Simulation summary

| Compound | Symmetry | Theory | Remark | Result |
|---|---|---|---|---|
| P4/mmm platinum manganese (110) deposited on C2/c Bi2Se3O10(100) | - | r²SCAN+rVV10 | this method failed a lab check: work of separation | work of separation 1.60 J/m² |
| I41/amd tin(110) deposited on R-3m Ba2NF(10-14) | - | r²SCAN+rVV10 | - | shortest distance across 2.15 Å; interface dipole 3.02 eV |
| Pnma Ir2Si(010) on Ama2 Sr2GeSe4(010), fit 2 | - | r²SCAN+rVV10 with HSE06 band edges | this method failed a lab check: a barrier's change between two metals on one substrate | electron barrier 0.782 eV; hole barrier 1.85 eV |
| Cr on ZnTe(001) | - | r2SCAN meta-GGA | - | interface energy 2.08 J/m² |
| P4/mmm MnPd(001) contact to Fm-3m lead sulfide (100) | - | r²SCAN+rVV10 with HSE06 band edges | this method failed a lab check: a barrier's change between two metals on one substrate | hole barrier 0.803 eV |
| Cmcm yttrium monosilicide (010) deposited on Fddd titanium disilicide (111) | - | r²SCAN+rVV10 | - | work of separation 2.07 J/m²; shortest distance across 2.47 Å; contact potential -2.12 eV |
| R-3c Ba3W2O9(11-20) deposited on P42/ncm gold(I) bromide (001) | - | r²SCAN+rVV10 | - | work of separation 0.277 J/m²; shortest distance across 2.89 Å; interface dipole -0.384 eV |
| R3m barium titanate (11-20)/I-42d copper indium diselenide (110) interface | - | r²SCAN+rVV10 with HSE06 band edges | - | valence offset (film less substrate) -2.72 eV; conduction offset (film less substrate) 0.201 eV |
| P42/mnm molybdenum dioxide (101) contact to P63/mmc InGaO3(0001) | - | r²SCAN+rVV10 with HSE06 band edges | this method failed a lab check: a barrier's change between two metals on one substrate | electron barrier -0.470 eV; hole barrier 3.77 eV |
| P42/mnm titanium dioxide (101) deposited on R-3m MgB9N(0001) | - | r²SCAN+rVV10 | - | work of separation 1.83 J/m²; shortest distance across 1.41 Å; interface dipole 0.313 eV |
| Fm-3m aluminum(111) deposited on Immm K2PtS2(001) | - | r²SCAN+rVV10 | this method failed a lab check: work of separation | work of separation 0.390 J/m² |
| Pnnm platinum dioxide (010) deposited on Fd-3m lanthanum zirconate (110) | - | r²SCAN+rVV10 | - | work of separation 1.17 J/m²; shortest distance across 1.96 Å; interface dipole 2.14 eV |
| F-43m BP(110) on P42/mnm TiO2(110) | - | r²SCAN+rVV10 with HSE06 band edges | - | valence offset (film less substrate) 1.98 eV; conduction offset (film less substrate) 0.553 eV |
| orthorhombic MgB2O4 | Pbcn, orthorhombic | HSE06 with spin-orbit coupling where it matters, over all directions | - | mean electron mass 0.50 m_e |
| Pm-3m PrHg(100) contact to Pca21 Bi2MoO6(100) | - | r²SCAN+rVV10 with HSE06 band edges | this method failed a lab check: a barrier's change between two metals on one substrate; 4f levels left out | electron barrier 0.151 eV; hole barrier 2.89 eV |
| Pnma SrNbO3(101) deposited on Cmcm hafnium disilicide (010) | - | r²SCAN+rVV10 | - | work of separation 2.85 J/m²; shortest distance across 2.11 Å |
| P63/mmc AuSn(0001) deposited on Fm-3m strontium oxide (100) | - | r²SCAN+rVV10 | this method failed a lab check: work of separation | work of separation 0.903 J/m² |
| Fm-3m SrF2(110) on F-43m GaAs(110) | - | r²SCAN+rVV10 with HSE06 band edges | - | valence offset (film less substrate) -6.24 eV; conduction offset (film less substrate) 1.53 eV |
| Sb2Te2Se/tungsten disulfide heterobilayer | - | r²SCAN+rVV10 | - | binding energy 15.9 meV/Å²; spacing 3.53 Å; interface dipole -0.0353 eV |
| P21/c XeF3(010)/F-43m niobium iron antimonide (110) interface | - | r²SCAN+rVV10 with HSE06 band edges | - | valence offset (film less substrate) -1.32 eV; conduction offset (film less substrate) 1.65 eV |
| calcium hydroxide/germanium selenide heterobilayer | - | r²SCAN+rVV10 with HSE06 band edges | this method failed a lab check: barrier for holes | hole barrier from the lower sheet into the upper 1.25 eV |
| Fdd2 Y3Ge5(010) deposited on P-3m1 CaCd2P2(0001) | - | r²SCAN+rVV10 | this method failed a lab check: work of separation | work of separation 1.13 J/m² |
| 1L indium monoselenide contacted by graphite | - | r²SCAN+rVV10 | - | unrelaxed work of separation 0.272 J/m²; spacing 3.45 Å; work function of the contact 4.23 eV; change of vacuum level on adding the sheet 0.230 eV |
| TiSi on BeTe(110) | - | r2SCAN meta-GGA | - | interface energy 0.951 J/m² |